Simulation summary

Formula  Symmetry  Functional  Density of states within about 0.2 eV of the Fermi energy [states/eV per atom]  Degree of spin polarisation around E_F [%]  Largest on-site spin moment [μB]
AlScTi2O6  P4/mmm, #123  PBE  0.582  100  1.081